Relaxed structures from a DFT study of these cases:
- the reaction Mn(Me2amd)* + Cl* + H(Me2amd)(g) → Mn(Me2amd)2* + HCl(g) (Me2amd = N,N'-dimethylacetamidinate) at a top Mn atom (originally bonded to 5 Cl) on MnCl2(10-14)
- the reaction Mn(Me2amd)2* → Mn vacancy + Mn(Me2amd)2(g) (Me2amd = N,N'-dimethylacetamidinate) at a top Mn atom (originally bonded to 5 Cl) on MnCl2(10-14)
- the reaction Mn* + 2 Cl* → Mn vacancy + MnCl2(g) at a top Mn atom (originally bonded to 5 Cl) on MnCl2(10-14)
- the reaction Mn* + 2 Cl* + 2 H(Me2amd)(g) → Mn vacancy + Mn(Me2amd)2(g) + 2 HCl(g) (Me2amd = N,N'-dimethylacetamidinate) at a top Mn atom (originally bonded to 5 Cl) on MnCl2(10-14)
- the etch reaction MnCl2(s) + 2 H(Me2amd)(g) → Mn(Me2amd)2(g) + 2 HCl(g) (Me2amd = N,N'-dimethylacetamidinate) of bulk MnCl2 (R-3m)
- a top Mn atom (originally bonded to 5 Cl) carrying 1 Me2amd (the surface has 1 Cl fewer; Me2amd = N,N'-dimethylacetamidinate) on MnCl2(10-14)
- a top Mn atom (originally bonded to 5 Cl) carrying 2 Me2amd (the surface has 2 Cl fewer; Me2amd = N,N'-dimethylacetamidinate) on MnCl2(10-14)

They can include metastable forms and reference structures, such as a clean host or a free molecule. Learned potentials proposed many of the starting structures, and made any amorphous part.

A slab (C8Cl46H18Mn24N4, net moment 120 μB), relaxed in r2SCAN+rVV10 with the first 18 atoms held:
100
Lattice="13.1473 0 0 5.2802 12.0403 0 0 0 27.5" pbc="T T F"
Cl 13.055 0.14 6
Cl 2.979 2.147 6
Cl 6.051 4.154 6
Cl 9.121 6.161 6
Cl 12.193 8.168 6
Cl 15.264 10.174 6
Cl 8.175 0.903 6.336
Cl 11.246 2.909 6.336
Cl 14.317 4.916 6.336
Cl 4.241 6.923 6.336
Cl 7.312 8.93 6.336
Cl 10.383 10.937 6.336
Mn 10.707 0.38 6.488
Mn 13.779 2.386 6.488
Mn 3.703 4.393 6.488
Mn 6.774 6.4 6.488
Mn 9.845 8.407 6.488
Mn 12.916 10.414 6.488
Mn 8.017 1.135 8.822
Mn 11.09 3.152 8.81
Mn 14.166 5.165 8.824
Cl 11.679 5.615 8.84
Mn 4.089 7.159 8.846
Mn 7.148 9.159 8.836
Mn 10.229 11.169 8.83
Cl 10.533 0.663 8.936
Cl 5.529 1.578 8.898
Cl 13.589 2.665 8.931
Cl 8.599 3.594 8.852
Cl 3.51 4.657 8.923
Cl 6.588 6.661 8.916
Cl 14.767 7.611 8.928
Cl 9.671 8.681 8.915
Cl 12.754 10.693 8.923
Cl 7.744 11.602 8.946
Cl 4.682 9.599 8.979
Cl 11.013 3.311 11.345
Cl 7.968 1.25 11.359
Mn 8.508 3.705 11.385
Cl 5.999 4.128 11.43
Cl 14.069 5.244 11.366
Mn 11.597 5.762 11.372
Cl 9.075 6.186 11.367
Cl 4.045 7.149 11.4
Cl 12.223 8.199 11.424
Cl 7.166 9.159 11.375
Cl 10.235 11.225 11.362
Mn 5.47 1.624 11.46
Cl 2.955 2.081 11.55
Mn 14.743 7.686 11.514
Mn 7.718 11.603 11.518
Mn 4.678 9.613 11.576
Cl 13.12 0.036 11.748
Cl 15.366 10.091 11.702
H 10.624 1.069 12.864
H 13.373 3.438 13.376
Mn 8.9 6.416 13.809
C 10.373 1.157 13.919
Cl 8.447 3.875 13.912
Mn 5.856 4.258 13.881
Cl 11.436 5.868 13.899
Mn 12.064 8.389 13.873
H 9.283 1.193 14
Cl 5.51 1.742 13.971
Mn 2.836 2.006 14.011
Cl 14.551 7.581 14.038
Cl 4.826 9.428 14.045
Cl 7.945 11.581 13.977
H 10.768 2.115 14.276
Mn 15.426 9.963 14.344
Cl 9.705 8.587 14.437
Mn 18.371 11.921 14.35
C 13.39 3.322 14.459
Cl 6.576 6.484 14.47
Cl 12.933 10.502 14.479
Cl 3.541 4.299 14.594
N 16.2 12.038 14.617
N 13.979 2.014 14.781
H 12.356 3.385 14.808
H 13.937 4.175 14.875
C 15.862 11.901 15.938
C 0.787 1.663 16.112
N 0.569 0.399 16.328
N 15.776 10.662 16.342
H 10.932 1.888 16.535
H 9.248 1.388 16.561
C 10.268 1.058 16.779
H 1.671 3.458 16.88
C 14.101 2.697 17.187
H 13.149 3.207 17.365
H 5.592 10.813 17.58
C 15.465 10.321 17.712
C 5.893 11.857 17.652
H 10.332 0.837 17.843
H 15.575 9.244 17.838
H 14.434 10.585 17.972
H 1.275 2.251 18.125
H 6.902 11.886 18.076
H 13.082 0.32 18.352
H 16.133 10.808 18.43

A slab (C8Cl46H18Mn24N4, net moment 120 μB), relaxed in r2SCAN+rVV10 with the first 18 atoms held:
100
Lattice="13.1473 0 0 5.2802 12.0403 0 0 0 27.5" pbc="T T F"
Cl 13.055 0.14 6
Cl 2.979 2.147 6
Cl 6.051 4.154 6
Cl 9.121 6.161 6
Cl 12.193 8.168 6
Cl 15.264 10.174 6
Cl 8.175 0.903 6.336
Cl 11.246 2.909 6.336
Cl 14.317 4.916 6.336
Cl 4.241 6.923 6.336
Cl 7.312 8.93 6.336
Cl 10.383 10.937 6.336
Mn 10.707 0.38 6.488
Mn 13.779 2.386 6.488
Mn 3.703 4.393 6.488
Mn 6.774 6.4 6.488
Mn 9.845 8.407 6.488
Mn 12.916 10.414 6.488
Mn 8.023 1.139 8.822
Mn 11.092 3.154 8.809
Mn 14.166 5.169 8.823
Cl 11.68 5.618 8.841
Mn 4.089 7.162 8.848
Mn 7.152 9.162 8.837
Mn 10.233 11.169 8.829
Cl 10.538 0.664 8.936
Cl 5.533 1.58 8.899
Cl 13.592 2.667 8.93
Cl 8.602 3.598 8.854
Cl 3.512 4.66 8.923
Cl 6.59 6.663 8.916
Cl 14.768 7.615 8.927
Cl 9.674 8.681 8.915
Cl 12.758 10.696 8.923
Cl 7.748 11.604 8.947
Cl 4.685 9.603 8.98
Cl 11.018 3.314 11.344
Cl 7.976 1.252 11.358
Mn 8.514 3.708 11.387
Cl 6.006 4.13 11.436
Cl 14.073 5.247 11.363
Mn 11.601 5.766 11.374
Cl 9.078 6.189 11.369
Cl 4.049 7.152 11.398
Cl 12.231 8.204 11.424
Cl 7.169 9.161 11.375
Cl 10.239 11.227 11.361
Mn 5.479 1.626 11.46
Mn 14.748 7.688 11.51
Mn 7.719 11.604 11.521
Cl 2.964 2.082 11.554
Mn 4.682 9.617 11.576
Cl 15.369 10.092 11.705
Cl 13.124 0.039 11.756
H 10.641 1.07 12.865
H 13.393 3.408 13.326
Mn 8.908 6.418 13.81
C 10.384 1.156 13.919
Cl 8.456 3.872 13.914
Mn 5.869 4.256 13.888
Cl 11.443 5.87 13.901
Mn 12.071 8.389 13.872
H 9.293 1.188 13.994
Cl 5.52 1.735 13.97
Mn 2.851 1.998 14.017
Cl 14.559 7.579 14.036
Cl 4.835 9.424 14.045
Cl 7.951 11.573 13.981
H 10.773 2.114 14.28
Mn 15.443 9.962 14.346
C 13.402 3.316 14.411
Cl 9.714 8.588 14.439
Mn 5.236 11.916 14.357
Cl 6.59 6.481 14.487
Cl 12.944 10.499 14.487
Cl 3.557 4.291 14.611
N 16.21 12.037 14.62
N 13.986 2.014 14.764
H 12.365 3.388 14.752
H 13.948 4.176 14.814
C 15.868 11.902 15.939
C 0.778 1.686 16.1
N 0.568 0.423 16.334
N 15.786 10.663 16.345
H 10.928 1.89 16.536
H 9.246 1.385 16.554
C 10.266 1.058 16.778
H 1.658 3.485 16.863
C 14.064 2.741 17.157
H 13.113 3.27 17.28
H 5.635 10.847 17.608
C 15.467 10.323 17.714
C 5.875 11.907 17.67
H 10.325 0.838 17.842
H 15.563 9.245 17.837
H 14.439 10.6 17.971
H 1.19 2.314 18.119
H 6.863 12 18.133
H 13.011 0.343 18.333
H 16.14 10.801 18.434

A molecule (C8H18MnN4, net moment 5 μB), relaxed in r2SCAN+rVV10:
31
C8H18MnN4
Mn 0.003 0 -0.004
N -1.761 0.214 -1.107
C -2.78 1.09 -1.623
C -1.803 -1.097 -1.342
C -2.904 -1.724 -2.145
N -0.791 -1.768 -0.801
C -0.661 -3.198 -0.938
H -2.826 1.093 -2.721
H -3.785 0.84 -1.257
H -2.566 2.111 -1.307
H -3.869 -1.532 -1.672
H -2.775 -2.798 -2.252
H -2.947 -1.275 -3.14
H 0.242 -3.519 -0.421
H -1.501 -3.749 -0.495
H -0.567 -3.521 -1.983
N 1.886 0.918 0.016
C 3.027 1.355 -0.75
C 1.814 1.089 1.333
C 2.881 1.739 2.163
N 0.688 0.624 1.871
C 0.447 0.729 3.287
H 2.858 1.112 -1.799
H 3.96 0.86 -0.451
H 3.193 2.439 -0.692
H 3.23 1.049 2.935
H 2.474 2.61 2.682
H 3.732 2.055 1.566
H 1.192 0.19 3.888
H 0.433 1.768 3.643
H -0.526 0.296 3.515

A molecule (C8H18MnN4, net moment 5 μB), relaxed in r2SCAN+rVV10:
31
C8H18MnN4
Mn -0.025 -0.058 0.047
N 0.811 -0.819 -1.715
C 1.937 -0.844 -2.614
C -0.293 -1.517 -1.966
C -0.468 -2.359 -3.196
N -1.235 -1.378 -1.036
C -2.519 -2.02 -1.163
H 2.382 -1.844 -2.714
H 1.687 -0.495 -3.625
H 2.713 -0.185 -2.227
H -0.849 -1.744 -4.017
H -1.179 -3.166 -3.03
H 0.481 -2.782 -3.521
H -3.166 -1.68 -0.355
H -3.025 -1.779 -2.108
H -2.461 -3.114 -1.091
N -0.317 1.845 0.87
C -0.819 3.184 0.689
C 0.275 1.474 2.002
C 0.487 2.408 3.157
N 0.678 0.205 2.001
C 1.385 -0.361 3.121
H -1.232 3.275 -0.314
H -1.623 3.438 1.394
H -0.039 3.951 0.791
H 1.408 2.979 3.01
H 0.579 1.867 4.097
H -0.33 3.123 3.237
H 0.762 -0.45 4.022
H 1.714 -1.367 2.86
H 2.28 0.213 3.396
